First-principles data

r2SCAN meta-GGA predicts that the (12-1) surface plane of calcium terbium manganese oxide CaTb3Mn4O12 (space group Pm, #6) has a surface energy of 1.25 J/m2.
r2SCAN meta-GGA predicts that the (010) surface of AgCu2PS4 (space group Pmn21) has a surface energy of 0.21 J/m2.
r2SCAN meta-GGA gives the (001) surface plane of intermetallic V5Co (space group Cmmm, #65) a surface energy of 2.77 J/m2.
r²SCAN+rVV10 predicts that the (101) surface plane of beryllium indium telluride BeIn2Te4 (space group I-4, #82) has a surface energy of 0.49 J/m2.
r²SCAN+rVV10 predicts that the (100) surface plane of lithium bismuth chloride LiBi2Cl7 (space group P-1, #2) has a surface energy of 0.13 J/m2.
r2SCAN meta-GGA predicts that the (101) surface of Ag3SbS4 (space group I-42m) (remark: perhaps lowered by a distortion) has a surface energy of 0.26 J/m2.
r2SCAN meta-GGA gives the (310) surface plane of perovskite KMgH3 a surface energy of 0.57 J/m2.
r2SCAN meta-GGA predicts that the (170) surface plane of intermetallic CaNiIn2 (space group Cmcm, #63) (non-spin-polarized) has a surface energy of 0.85 J/m2.
r2SCAN meta-GGA predicts that the (110) surface plane of magnesium zirconium oxide MgZr2O5 (space group Cmcm, #63) has a surface energy of 0.94 J/m2.
r2SCAN meta-GGA gives the (100) surface plane of monoclinic SrBiO3 a surface energy of 0.73 J/m2.
r2SCAN meta-GGA gives the (12-32) surface of Zr2NiAl3 (space group R-3m) a surface energy of 2.04 J/m2.
r2SCAN meta-GGA predicts that the (10-17) surface of MgZnTi2O6 (space group R3) has a surface energy of 1.06 J/m2.
r2SCAN meta-GGA gives the (331) surface plane of lithium manganese iridium hydride LiMnIrH6 (space group F-43m, #216) (remark: perhaps lowered by a distortion) a surface energy of 0.50 J/m2.
r2SCAN meta-GGA predicts that the (31-2) surface of Fe5Co4Ge (space group C2/m) has a surface energy of 2.41 J/m2.
r2SCAN meta-GGA predicts that the (331) surface of Au2Bi (space group Fd-3m) has a surface energy of 0.74 J/m2.
r2SCAN meta-GGA predicts that the (101) surface of Li4RuH5 (space group I4/m) has a surface energy of 0.53 J/m2.
r2SCAN meta-GGA predicts that the (111) surface plane of scandium rhodium germanide Sc4Rh7Ge6 (space group Im-3m, #229) has a surface energy of 1.67 J/m2.
r2SCAN meta-GGA gives the (10-11) surface of TbPt3Zn2 (space group P63/mmc) a surface energy of 1.52 J/m2.
GGA-PBEsol predicts that the (11-21) surface of V3Cr2Ga (space group P-3m1) (no spin) has a surface energy of 3.00 J/m2.
r2SCAN meta-GGA predicts that the (10-11) surface of Pr2IrSi3 (space group P6/mmm) has a surface energy of 1.43 J/m2.
r2SCAN meta-GGA predicts that the (21-31) surface plane of rhombohedral BaTiO3 (space group R3m, #160) has a surface energy of 1.21 J/m2.
r2SCAN meta-GGA predicts that the (130) surface plane of tungsten nitride W2N3 (space group Cm, #8) has a surface energy of 2.57 J/m2.
r2SCAN meta-GGA predicts that the (112) surface of Ba2O(SO4) (space group I4/mcm) has a surface energy of 0.20 J/m2.
r2SCAN meta-GGA predicts that the (312) surface plane of intermetallic Fe13Co2 (space group C2/m, #12) has a surface energy of 2.57 J/m2.
r2SCAN meta-GGA gives the (10-2) surface plane of sodium lanthanum ruthenium oxide NaLa2RuO6 (space group P2_1/c, #14) a surface energy of 1.06 J/m2.
r2SCAN meta-GGA gives the (001) surface of Ga2Se5 (space group C2) a surface energy of 0.07 J/m2.
r2SCAN meta-GGA gives the (011) surface of CaHoV2O6 (space group Pc) a surface energy of 1.42 J/m2.
r2SCAN meta-GGA gives the (10-14) surface plane of technetium cobalt germanide Tc4Co11Ge5 (space group R-3m, #166) a surface energy of 1.99 J/m2.
r2SCAN meta-GGA gives the (001) surface plane of intermetallic Ta4NiGa (space group P4/nbm, #125) (alternative termination, non-spin-polarized) a surface energy of 2.71 J/m2.
r2SCAN meta-GGA predicts that the (10-11) surface plane of thorium aluminum silicide ThAlSi2 (space group P-3m1, #164) has a surface energy of 0.91 J/m2.
r²SCAN+rVV10 gives the (0001) surface of 1T-VS2 (space group P-3m1) a surface energy of 0.20 J/m2.
r2SCAN meta-GGA predicts that the (11-21) surface plane of omega-Zr has a surface energy of 1.91 J/m2. Measurements on Zr (α (hcp), P63/mmc) find a mean surface energy of 1.9 J/m².